InGaZnO₄ in a low-density amorphous state at 5.24 g/cm³, O atom (neighbours Zn at 1.92 Å (which has 3 O), Zn at 2.07 Å (5 O), In at 2.15 Å (5 O), In at 2.18 Å (4 O); 2.98 Å from the defect) at interstitial H (charge -1; as H on metal; nearest metals In at 1.7 Å, Ga at 3.1 Å, Ga at 3.5 Å, Zn at 3.7 Å and Ga at 3.7 Å)
functional: HSE06 on r2SCAN geometries
remark: such values missed their lab check; a learned potential made the glass; usually not the lowest form at this charge
¹⁷O quadrupole coupling constant (C_Q): -3.73 MHz
electric field gradient asymmetry parameter: 0.07